{"compound": "bare θ-TaN(0001), ending in Ta", "system": "ordered monolayer of the carboxylic acid C7H6O2 (R-COOH → RCOO* + ½ H2, R = phenyl), 4.48 molecules per nm², 2 per cell", "method": "BEEF-vdW on rev-vdW-DF2 geometries", "remark": "not checked against measurements", "work function of the unfunctionalized surface [eV]": 5.26}
{"compound": "bare Ir(111)", "system": "ordered monolayer of the amine C6H7N (R-NH2 → RNH2*, R = phenyl), 3.93 molecules per nm², 2 per cell", "method": "BEEF-vdW on rev-vdW-DF2 geometries", "remark": "not checked against measurements", "work function of the unfunctionalized surface [eV]": 5.71}